At the r²SCAN+rVV10 on rev-vdW-DF2 geometries level, an ordered monolayer of the thiol C12H26S (R-SH → RS* + H*, R = dodecyl, H* on a surface anion) on bare tetragonal SrTiO3(001), SrO-ended (4.95 molecules per square nanometre, with 3 in the computational cell) (remark: this kind of calculation missed its lab check; such changes were mostly too negative; protons moved, so the layer isn't quite the equation's product) shows a work function shift relative to the uncoated surface, from the vacuum potential step in the absence of band bending of 2.07 eV. At the r²SCAN+rVV10 on rev-vdW-DF2 geometries level, an ordered monolayer of the carboxylic acid C12H25NO2 (R-COOH → RCOO* + ½ H2, R = 11-aminoundecyl) on clean Ni(111) (4.81 molecules per square nanometre, with 1 in the computational cell) (remark: this kind of calculation missed its lab check; such changes were mostly too negative) shows a ΔWF upon coating of -2.30 eV.